First-principles data

Q: What does r2SCAN meta-GGA give for ScZnSb2 (Cm)?
A: The ⟨q_Bader⟩(Sc) is 1.50 e, the ⟨q_Bader⟩(Zn) is 0.09 e and the ⟨q_Bader⟩(Sb) is -0.80 e.

Q: What does r²SCAN+rVV10 give for C5H6N2O5 (P-1)?
A: The ⟨q_Bader⟩(C) is 1.15 e, the ⟨q_Bader⟩(H) is 0.53 e, the ⟨q_Bader⟩(O) is -1.25 e and the ⟨q_Bader⟩(N) is -1.34 e.

Task: estimate the r²SCAN+U result for Eu3Mn2CmO8 (Amm2, orthorhombic).
Answer: ⟨q_Bader⟩(Eu) 1.80 e, ⟨q_Bader⟩(Mn) 1.76 e, mean net atomic charge of curium from Bader analysis 2.08 e and ⟨q_Bader⟩(O) -1.37 e

Task: estimate the r2SCAN meta-GGA result for La3Rh4Ga4 (C2/m).
Answer: ⟨q_Bader⟩(La) 1.55 e, ⟨q_Bader⟩(Rh) -1.04 e and ⟨q_Bader⟩(Ga) -0.12 e

Q: What does r2SCAN meta-GGA give for GaPtY2 (P4/mmm, tetragonal)?
A: The ⟨q_Bader⟩(Y) is 1.64 e, the ⟨q_Bader⟩(Pt) is -1.95 e and the ⟨q_Bader⟩(Ga) is -1.32 e.

Q: What does r2SCAN meta-GGA give for Ca2O8Ru3 (C2/m, monoclinic)?
A: The ⟨q_Bader⟩(Ca) is 1.63 e, the ⟨q_Bader⟩(Ru) is 1.83 e and the ⟨q_Bader⟩(O) is -1.09 e.

Q: What does r²SCAN+rVV10 give for AsS3Te (P2_1/c, monoclinic)?
A: The ⟨q_Bader⟩(As) is 0.86 e, the ⟨q_Bader⟩(Te) is 0.97 e and the ⟨q_Bader⟩(S) is -0.61 e.

Task: estimate the r²SCAN+rVV10 result for Rb3Tm2BiS6 (C2/m).
Answer: ⟨q_Bader⟩(Rb) 0.80 e, ⟨q_Bader⟩(Tm) 1.99 e, ⟨q_Bader⟩(Bi) 1.39 e and ⟨q_Bader⟩(S) -1.29 e

Q: What does r2SCAN meta-GGA give for BiSc4SeTe2 (P2/m, monoclinic)?
A: The ⟨q_Bader⟩(Bi) is -1.63 e, the ⟨q_Bader⟩(Sc) is 1.54 e, the ⟨q_Bader⟩(Te) is -1.42 e and the ⟨q_Bader⟩(Se) is -1.69 e.

Q: What does r²SCAN+rVV10 give for In4GeSe4 (Pa-3)?
A: The ⟨q_Bader⟩(In) is 0.92 e, the ⟨q_Bader⟩(Ge) is -0.40 e and the ⟨q_Bader⟩(Se) is -0.82 e.

Task: estimate the r2SCAN meta-GGA result for BrO4Y3 (Cmcm, orthorhombic).
Answer: ⟨q_Bader⟩(Y) 2.20 e, ⟨q_Bader⟩(O) -1.45 e and ⟨q_Bader⟩(Br) -0.82 e

Task: estimate the r2SCAN meta-GGA result for Ca2EuF8Na (I4/mmm, tetragonal).
Answer: ⟨q_Bader⟩(Na) 0.91 e, ⟨q_Bader⟩(Ca) 1.70 e, ⟨q_Bader⟩(Eu) 2.30 e and ⟨q_Bader⟩(F) -0.83 e

Q: What does r²SCAN+rVV10 give for C9H19BN4O5 (Cc, monoclinic)?
A: The ⟨q_Bader⟩(C) is 0.29 e, the ⟨q_Bader⟩(H) is 0.18 e, the ⟨q_Bader⟩(B) is 2.42 e, the ⟨q_Bader⟩(O) is -1.12 e and the ⟨q_Bader⟩(N) is -0.70 e.

Task: estimate the r2SCAN meta-GGA result for Cs2F6GdK (I4/m, tetragonal).
Answer: ⟨q_Bader⟩(Cs) 0.92 e, ⟨q_Bader⟩(K) 0.89 e, ⟨q_Bader⟩(Gd) 2.29 e and ⟨q_Bader⟩(F) -0.84 e

Q: What does r2SCAN meta-GGA give for Sc3MnAl3Ge2 (P-62m)?
A: The ⟨q_Bader⟩(Sc) is 1.49 e, the ⟨q_Bader⟩(Mn) is -2.10 e, the ⟨q_Bader⟩(Al) is 0.80 e and the ⟨q_Bader⟩(Ge) is -2.39 e.

Q: What does r²SCAN+rVV10 give for ordered W0.5Mo0.5Te0.5Se1.5 (P3m1, trigonal)?
A: The ⟨q_Bader⟩(W) is 1.19 e, the ⟨q_Bader⟩(Mo) is 0.84 e, the ⟨q_Bader⟩(Te) is -0.29 e and the ⟨q_Bader⟩(Se) is -0.58 e.

Task: estimate the r²SCAN+rVV10 result for C4H12N2NiO6S2 (P2_1/c, monoclinic).
Answer: ⟨q_Bader⟩(N) -1.11 e, ⟨q_Bader⟩(H) 0.19 e, ⟨q_Bader⟩(Ni) 1.34 e, ⟨q_Bader⟩(C) 0.09 e, ⟨q_Bader⟩(O) -1.41 e and ⟨q_Bader⟩(S) 3.32 e

Q: What does r²SCAN+U give for F6MgRbTi (Imma, orthorhombic)?
A: The ⟨q_Bader⟩(Rb) is 0.94 e, the ⟨q_Bader⟩(Mg) is 1.79 e, the ⟨q_Bader⟩(Ti) is 2.21 e and the ⟨q_Bader⟩(F) is -0.82 e.

Q: What does r2SCAN meta-GGA give for AuHf2Zn6 (P-3m1, trigonal)?
A: The ⟨q_Bader⟩(Hf) is 1.40 e, the ⟨q_Bader⟩(Au) is -1.23 e and the ⟨q_Bader⟩(Zn) is -0.26 e.

Q: What does r²SCAN+rVV10 give for Ba4RhCuZn2 (P-6m2)?
A: The ⟨q_Bader⟩(Ba) is 0.77 e, the ⟨q_Bader⟩(Rh) is -1.33 e, the ⟨q_Bader⟩(Cu) is -0.83 e and the ⟨q_Bader⟩(Zn) is -0.46 e.

Task: estimate the r²SCAN+rVV10 result for Ag2PRbS4 (I-42m, tetragonal).
Answer: ⟨q_Bader⟩(Rb) 0.81 e, ⟨q_Bader⟩(Ag) 0.44 e, ⟨q_Bader⟩(P) 1.55 e and ⟨q_Bader⟩(S) -0.81 e

Task: estimate the r2SCAN meta-GGA result for Pd7InSb2P2 (I4/mmm).
Answer: ⟨q_Bader⟩(Pd) -0.25 e, ⟨q_Bader⟩(In) 0.81 e, ⟨q_Bader⟩(Sb) 0.41 e and ⟨q_Bader⟩(P) 0.07 e

Q: What does r2SCAN meta-GGA give for Ni3Sc2Si5 (Cmc2_1, orthorhombic)?
A: The ⟨q_Bader⟩(Sc) is 1.54 e, the ⟨q_Bader⟩(Ni) is -0.96 e and the ⟨q_Bader⟩(Si) is -0.04 e.

Task: estimate the r²SCAN+U result for Sr3Mn2O5Cl2 (I4/mmm).
Answer: ⟨q_Bader⟩(Sr) 1.61 e, ⟨q_Bader⟩(Mn) 1.74 e, ⟨q_Bader⟩(O) -1.33 e and ⟨q_Bader⟩(Cl) -0.82 e